First-principles data

[r²SCAN] Fe in I4/mmm, -1.5% biaxial strain in the (001) plane, other dimensions held: net spin moment = 0.0 μB/atom [measured: Fe (bct, I4/mmm): saturation moment per atom 2.2 μB (40 K, 0.8 nm film on MgO(001), Au capped, polarised neutron reflection)]
[GGA-PBEsol] tetragonal O6 Ru1 Sr2 Ti1 in I4/m, No. 87, +1.6% biaxial strain parallel to (001), zero out-of-plane strain (remark: doubtful: the run may have ended in a false, metastable or unconverged electronic or spin state): net spin moment = 0.0 μB/atom
[GGA-PBEsol] hexagonal Ag1 Bi1 Eu1 in P63/mmc, No. 194, under biaxial strain of +3% in the (0001) plane: net spin moment = 2.3 μB/atom
[r²SCAN] CaScMnO4 in P212121: net spin moment = 0.0 μB/atom
[PW91] cubic Fe1 La1 O3 in Pm-3m, No. 221: net spin moment = 0.6 μB/atom [measured: Fe1 La1 O3 (orthorhombic perovskite, Pnma): saturation moment per atom 0.0088 μB (single crystal, in a saturating field, weak ferromagnetic moment of canted antiferromagnet, bulk)]
[HSE] Cs2AgTiF6 in Fm-3m: net spin moment = 0.1 μB/atom
[PBE+U] rhombohedral Al3 Cu3 O8 V1 in R-3m, No. 166: net spin moment = 0.1 μB/atom
[GGA-PBEsol] monoclinic Nb1 O8 Ru1 V2 in Cm, No. 8: net spin moment = 0.1 μB/atom